crystal & case & functional & remark & result \\
\hline
La/Al co-doped SrTiO$_3$ perovskite (1 La replacing Sr and 1 Al replacing Ti per 8 f.u.) & one quasi-random cell, stress-free, space group P1 & r²SCAN+rVV10 & not checked against measurements & mean distance between strontium and its coordinating neighbours 2.726 angstrom; shortest Sr–ligand distance 2.582 angstrom; effective number of neighbours coordinating strontium 11.4; maximum Sr displacement from the ideal position 0.07 angstrom; mean distance between lanthanum and its coordinating neighbours 2.667 angstrom; shortest La–ligand distance 2.555 angstrom \\
RP Sr$_2$TiO$_4$ & (001) film at +3% biaxial strain, space group Fmm2 & r²SCAN+rVV10 & not checked against measurements; functionals give different space groups & mean distance between strontium and its coordinating neighbours 2.673 angstrom; shortest Sr–ligand distance 2.441 angstrom; effective number of neighbours coordinating strontium 8.2; maximum Sr displacement from the ideal position 0.09 angstrom; mean distance between titanium and its coordinating neighbours 1.968 angstrom; shortest Ti–ligand distance 1.916 angstrom \\
perovskite SrTiO3 with 3 Y for Sr and 3 Al for Ti in 8 formula units & one quasi-random cell, stress-free, space group P1 & r²SCAN+rVV10 & not checked against measurements & mean distance between strontium and its coordinating neighbours 2.647 angstrom; shortest Sr–ligand distance 2.437 angstrom; effective number of neighbours coordinating strontium 10.0; maximum Sr displacement from the ideal position 0.18 angstrom; mean distance between yttrium and its coordinating neighbours 2.450 angstrom; shortest Y–ligand distance 2.317 angstrom \\
perovskite SrTiO3 with 1 Al for Ti and 1 interstitial H in 4 formula units & lowest arrangement found, stress-free, space group P1 & r²SCAN+rVV10 & not checked against measurements & mean distance between strontium and its coordinating neighbours 2.718 angstrom; shortest Sr–ligand distance 2.547 angstrom; effective number of neighbours coordinating strontium 11.2; maximum Sr displacement from the ideal position 0.15 angstrom; mean distance between titanium and its coordinating neighbours 1.944 angstrom; shortest Ti–ligand distance 1.805 angstrom \\
(111)-oriented SrTiO$_3$/BaTiO$_3$ perovskite superlattice & 2 and 2 cation planes in turn, stress-free, space group Cm & r²SCAN+rVV10 & not checked against measurements & mean distance between strontium and its coordinating neighbours 2.769 angstrom; shortest Sr–ligand distance 2.678 angstrom; effective number of neighbours coordinating strontium 11.8; maximum Sr displacement from the ideal position 0.11 angstrom; mean distance between barium and its coordinating neighbours 2.808 angstrom; shortest Ba–ligand distance 2.753 angstrom \\
perovskite-phase SrHfO$_3$ with 1 yttrium and 1 niobium co-substituted for hafnium in every 8 formula units & lowest arrangement found, stress-free, space group P-1 & r²SCAN+rVV10 & not checked against measurements & mean distance between strontium and its coordinating neighbours 2.674 angstrom; shortest Sr–ligand distance 2.435 angstrom; effective number of neighbours coordinating strontium 7.9; maximum Sr displacement from the ideal position 0.20 angstrom; mean distance between hafnium and its coordinating neighbours 2.081 angstrom; shortest Hf–ligand distance 2.031 angstrom \\
Y/Al co-doped SrTiO$_3$ perovskite (6 Y replacing Sr and 6 Al replacing Ti per 8 f.u.) & one quasi-random cell, stress-free, space group Pm & r²SCAN+rVV10 & not checked against measurements & mean distance between strontium and its coordinating neighbours 2.574 angstrom; shortest Sr–ligand distance 2.394 angstrom; effective number of neighbours coordinating strontium 8.8; maximum Sr displacement from the ideal position 0.21 angstrom; mean distance between yttrium and its coordinating neighbours 2.401 angstrom; shortest Y–ligand distance 2.259 angstrom \\
perovskite SrHfO3 with 1 Sc for Hf and 1 F for O in 8 formula units & lowest arrangement found, stress-free, space group P1 & r²SCAN+rVV10 & not checked against measurements & mean distance between strontium and its coordinating neighbours 2.679 angstrom; shortest Sr–ligand distance 2.499 angstrom; effective number of neighbours coordinating strontium 8.1; maximum Sr displacement from the ideal position 0.18 angstrom; mean distance between hafnium and its coordinating neighbours 2.076 angstrom; shortest Hf–ligand distance 1.961 angstrom \\
perovskite SrTiO3 with 3 Sn for Ti in 8 formula units & one quasi-random cell, stress-free, space group P1 & r²SCAN+rVV10 & not checked against measurements & mean distance between strontium and its coordinating neighbours 2.724 angstrom; shortest Sr–ligand distance 2.506 angstrom; effective number of neighbours coordinating strontium 10.4; maximum Sr displacement from the ideal position 0.12 angstrom; mean distance between tin and its coordinating neighbours 2.037 angstrom; shortest Sn–ligand distance 2.014 angstrom \\
perovskite SrZrO3 & stress-free, space group Pnma & r²SCAN+rVV10 & not checked against measurements & mean distance between strontium and its coordinating neighbours 2.671 angstrom; effective number of neighbours coordinating strontium 7.8; mean distance between zirconium and its coordinating neighbours 2.097 angstrom; effective number of neighbours coordinating zirconium 6 \\
Y/F co-doped SrHfO$_3$ perovskite (1 Y replacing Hf and 1 F replacing O per 8 f.u.) & lowest arrangement found, stress-free, space group P1 & r²SCAN+rVV10 & not checked against measurements & mean distance between strontium and its coordinating neighbours 2.667 angstrom; shortest Sr–ligand distance 2.454 angstrom; effective number of neighbours coordinating strontium 7.7; maximum Sr displacement from the ideal position 0.21 angstrom; mean distance between hafnium and its coordinating neighbours 2.081 angstrom; shortest Hf–ligand distance 1.947 angstrom \\
perovskite SrTiO3 with 7 Hf for Ti in 8 formula units & one quasi-random cell, stress-free, space group P-1 & r²SCAN+rVV10 & not checked against measurements & mean distance between strontium and its coordinating neighbours 2.700 angstrom; shortest Sr–ligand distance 2.498 angstrom; effective number of neighbours coordinating strontium 8.6; maximum Sr displacement from the ideal position 0.17 angstrom; mean distance between hafnium and its coordinating neighbours 2.073 angstrom; shortest Hf–ligand distance 2.058 angstrom \\
4H-type SrTiO$_3$ & stress-free, space group Cmc21 & r²SCAN+rVV10 & not checked against measurements; the 4H hexagonal cell's phonons weren't tested & mean distance between strontium and its coordinating neighbours 2.730 angstrom; effective number of neighbours coordinating strontium 9.7; mean distance between titanium and its coordinating neighbours 1.930 angstrom; effective number of neighbours coordinating titanium 5.4 \\
8-formula-unit SrTiO$_3$ perovskite supercell with 4 Hf substituted for Ti & one quasi-random cell, stress-free, space group Cc & r²SCAN+rVV10 & not checked against measurements & mean distance between strontium and its coordinating neighbours 2.727 angstrom; shortest Sr–ligand distance 2.471 angstrom; effective number of neighbours coordinating strontium 9.9; maximum Sr displacement from the ideal position 0.14 angstrom; mean distance between titanium and its coordinating neighbours 1.954 angstrom; shortest Ti–ligand distance 1.855 angstrom \\
(111)-oriented SrTiO$_3$/SrZrO$_3$ perovskite superlattice & 2 and 2 cation planes in turn, stress-free, space group Pc & r²SCAN+rVV10 & not checked against measurements & mean distance between strontium and its coordinating neighbours 2.716 angstrom; shortest Sr–ligand distance 2.515 angstrom; effective number of neighbours coordinating strontium 9.5; maximum Sr displacement from the ideal position 0.20 angstrom; mean distance between titanium and its coordinating neighbours 1.972 angstrom; shortest Ti–ligand distance 1.937 angstrom \\
Y/Al co-doped SrTiO$_3$ perovskite (4 Y replacing Sr and 4 Al replacing Ti per 8 f.u.) & one quasi-random cell, stress-free, space group P1 & r²SCAN+rVV10 & not checked against measurements & mean distance between strontium and its coordinating neighbours 2.624 angstrom; shortest Sr–ligand distance 2.419 angstrom; effective number of neighbours coordinating strontium 9.7; maximum Sr displacement from the ideal position 0.15 angstrom; mean distance between yttrium and its coordinating neighbours 2.440 angstrom; shortest Y–ligand distance 2.316 angstrom \\
La/Al co-doped SrTiO$_3$ perovskite (1 La replacing Sr and 1 Al replacing Ti per 4 f.u.) & lowest arrangement found, (110) film at -2% biaxial strain, space group Pm & r²SCAN+rVV10 & not checked against measurements; for one orientation of the dopants; its symmetry isn't settled & mean distance between strontium and its coordinating neighbours 2.685 angstrom; shortest Sr–ligand distance 2.544 angstrom; effective number of neighbours coordinating strontium 11.2; maximum Sr displacement from the ideal position 0.07 angstrom; mean distance between lanthanum and its coordinating neighbours 2.641 angstrom; shortest La–ligand distance 2.493 angstrom \\
perovskite SrHfO3 & (110) film at +2% biaxial strain, space group Pnma & r²SCAN+rVV10 & not checked against measurements & mean distance between strontium and its coordinating neighbours 2.715 angstrom; shortest Sr–ligand distance 2.545 angstrom; effective number of neighbours coordinating strontium 8.4; maximum Sr displacement from the ideal position 0.19 angstrom; mean distance between hafnium and its coordinating neighbours 2.092 angstrom; shortest Hf–ligand distance 2.080 angstrom \\
8-formula-unit SrTiO$_3$ perovskite supercell with 4 Ca substituted for Sr & one quasi-random cell, (001) film clamped to the lattice of SrRuO3, space group Pm & r²SCAN+rVV10 & not checked against measurements; for one orientation of the dopants & mean distance between strontium and its coordinating neighbours 2.686 angstrom; shortest Sr–ligand distance 2.472 angstrom; effective number of neighbours coordinating strontium 10.3; maximum Sr displacement from the ideal position 0.13 angstrom; mean distance between calcium and its coordinating neighbours 2.511 angstrom; shortest Ca–ligand distance 2.373 angstrom \\
RP Sr$_5$Ti$_4$O$_{13}$ & (001) film at +3% biaxial strain, space group Cmc21 & r²SCAN+rVV10 & not checked against measurements & mean distance between strontium and its coordinating neighbours 2.717 angstrom; shortest Sr–ligand distance 2.452 angstrom; effective number of neighbours coordinating strontium 9.9; maximum Sr displacement from the ideal position 0.16 angstrom; mean distance between titanium and its coordinating neighbours 1.943 angstrom; shortest Ti–ligand distance 1.868 angstrom \\
perovskite phase of SrSnO$_3$ & (001) film at -2% biaxial strain, space group P21/m & r²SCAN+rVV10 & not checked against measurements & mean distance between strontium and its coordinating neighbours 2.656 angstrom; shortest Sr–ligand distance 2.468 angstrom; effective number of neighbours coordinating strontium 8.4; maximum Sr displacement from the ideal position 0.13 angstrom; mean distance between tin and its coordinating neighbours 2.041 angstrom; shortest Sn–ligand distance 2.022 angstrom \\
(001)-oriented SrTiO$_3$/LaAlO$_3$ perovskite superlattice & 1 and 1 cation planes in turn, stress-free, space group P4bm & r²SCAN+rVV10 & not checked against measurements & mean distance between strontium and its coordinating neighbours 2.694 angstrom; shortest Sr–ligand distance 2.620 angstrom; effective number of neighbours coordinating strontium 11.0; maximum Sr displacement from the ideal position 0.12 angstrom; mean distance between lanthanum and its coordinating neighbours 2.637 angstrom; shortest La–ligand distance 2.539 angstrom \\
SrTiO$_3$ perovskite with 1 Zn on Ti sites and 1 oxygen vacancy per 4 f.u. & lowest arrangement found, stress-free, space group Cm & r²SCAN+rVV10 & not checked against measurements; its symmetry isn't settled & mean distance between strontium and its coordinating neighbours 2.702 angstrom; shortest Sr–ligand distance 2.467 angstrom; effective number of neighbours coordinating strontium 9.7; maximum Sr displacement from the ideal position 0.16 angstrom; mean distance between titanium and its coordinating neighbours 1.925 angstrom; shortest Ti–ligand distance 1.757 angstrom \\
Y-substituted SrTiO$_3$ perovskite (2 Y replacing Sr, 1 Sr vacancy, 8-f.u. cell) & lowest arrangement found, stress-free, space group Pmm2 & r²SCAN+rVV10 & not checked against measurements & mean distance between strontium and its coordinating neighbours 2.684 angstrom; shortest Sr–ligand distance 2.461 angstrom; effective number of neighbours coordinating strontium 10.5; maximum Sr displacement from the ideal position 0.14 angstrom; mean distance between yttrium and its coordinating neighbours 2.384 angstrom; shortest Y–ligand distance 2.358 angstrom \\
layered perovskite Sr$_4$Ti$_3$O$_{10}$ (Ruddlesden-Popper type) with Sn occupying 1 of the Ti sites in every 2 formula units & stress-free, space group C2/m & r²SCAN+rVV10 & not checked against measurements & mean distance between strontium and its coordinating neighbours 2.698 angstrom; shortest Sr–ligand distance 2.471 angstrom; effective number of neighbours coordinating strontium 9.8; maximum Sr displacement from the ideal position 0.06 angstrom; mean distance between titanium and its coordinating neighbours 1.955 angstrom; shortest Ti–ligand distance 1.933 angstrom \\
4-formula-unit SrTiO$_3$ perovskite supercell with 1 Zr substituted for Ti & (001) film clamped to the lattice of SrRuO3, space group P4 & r²SCAN+rVV10 & not checked against measurements; functionals give different space groups; for one orientation of the dopants & mean distance between strontium and its coordinating neighbours 2.731 angstrom; shortest Sr–ligand distance 2.562 angstrom; effective number of neighbours coordinating strontium 10.7; maximum Sr displacement from the ideal position 0.12 angstrom; mean distance between zirconium and its coordinating neighbours 2.068 angstrom; shortest Zr–ligand distance 2.063 angstrom \\
perovskite-phase SrTiO$_3$ with 1 gallium and 1 niobium co-substituted for titanium in every 8 formula units & lowest arrangement found, stress-free, space group P1 & r²SCAN+rVV10 & not checked against measurements & mean distance between strontium and its coordinating neighbours 2.734 angstrom; shortest Sr–ligand distance 2.618 angstrom; effective number of neighbours coordinating strontium 11.3; maximum Sr displacement from the ideal position 0.09 angstrom; mean distance between titanium and its coordinating neighbours 1.951 angstrom; shortest Ti–ligand distance 1.882 angstrom \\
perovskite SrTiO3 with 1 Ti for Sr and 1 Sr vacancy in 4 formula units & lowest arrangement found, stress-free, space group P1 & r²SCAN+rVV10 & not checked against measurements & mean distance between strontium and its coordinating neighbours 2.629 angstrom; shortest Sr–ligand distance 2.448 angstrom; effective number of neighbours coordinating strontium 9.2; maximum Sr displacement from the ideal position 0.36 angstrom; mean distance between titanium and its coordinating neighbours 1.894 angstrom; shortest Ti–ligand distance 1.745 angstrom \\
Ruddlesden-Popper Sr2TiO4 with 1 La for Sr and 1 Sc for Ti in 4 formula units & lowest arrangement found, stress-free, space group P1 & r²SCAN+rVV10 & not checked against measurements & mean distance between strontium and its coordinating neighbours 2.664 angstrom; shortest Sr–ligand distance 2.388 angstrom; effective number of neighbours coordinating strontium 8.4; maximum Sr displacement from the ideal position 0.07 angstrom; mean distance between lanthanum and its coordinating neighbours 2.544 angstrom; shortest La–ligand distance 2.407 angstrom \\
Mg/La co-doped SrTiO$_3$ perovskite (1 Mg replacing Ti and 2 La replacing Sr per 4 f.u.) & lowest arrangement found, stress-free, space group P1 & r²SCAN+rVV10 & not checked against measurements & mean distance between strontium and its coordinating neighbours 2.714 angstrom; shortest Sr–ligand distance 2.503 angstrom; effective number of neighbours coordinating strontium 10.0; maximum Sr displacement from the ideal position 0.07 angstrom; mean distance between lanthanum and its coordinating neighbours 2.622 angstrom; shortest La–ligand distance 2.410 angstrom \\
8-formula-unit SrTiO$_3$ perovskite supercell with 1 C substituted for Ti & stress-free, space group P1 & r²SCAN+rVV10 & not checked against measurements & mean distance between strontium and its coordinating neighbours 2.732 angstrom; shortest Sr–ligand distance 2.498 angstrom; effective number of neighbours coordinating strontium 11.1; maximum Sr displacement from the ideal position 0.34 angstrom; mean distance between titanium and its coordinating neighbours 1.925 angstrom; shortest Ti–ligand distance 1.718 angstrom \\
perovskite-phase SrTiO$_3$ with 1 aluminum and 1 niobium co-substituted for titanium in every 8 formula units & lowest arrangement found, stress-free, space group Pm & r²SCAN+rVV10 & not checked against measurements & mean distance between strontium and its coordinating neighbours 2.726 angstrom; shortest Sr–ligand distance 2.619 angstrom; effective number of neighbours coordinating strontium 11.3; maximum Sr displacement from the ideal position 0.09 angstrom; mean distance between titanium and its coordinating neighbours 1.950 angstrom; shortest Ti–ligand distance 1.883 angstrom \\